{"formula": "V_O+H near the SiO2/Si0.75Ge0.25(001) interface, with the Si0.75Ge0.25 strained to Si", "case": "1.8 Å into the amorphous SiO2 from interface 1", "xc": "r²SCAN", "remark": "one site in one model; its depth differs with its charge; this method missed its lab check", "Si-H bond length (charge state 0) [Å]": 1.460, "harmonic Si-H stretch wavenumber (charge state 0) [cm-1]": 2356, "anharmonic Si-H stretch wavenumber (charge state 0) [cm-1]": 2296, "harmonic Si-D stretch wavenumber (charge state 0) [cm-1]": 1695, "anharmonic Si-D stretch wavenumber (charge state 0) [cm-1]": 1664}
{"formula": "clean Si0.5Ge0.5(100)-p(2×2) with buckled dimers", "case": "P atom (bonded to 3 H, and to Si of the surface) of intact adsorbed PH3, coverage 0.82 per nm²", "xc": "PBEsol ΔSCF on r²SCAN+rVV10 geometries", "remark": "its lab check passed, but had no case like this; one random arrangement of the alloy", "core-level P 2p3/2 binding energy (from the vacuum level of the adsorbate-free surface, calibrated to one measured line) [eV]": 136.57}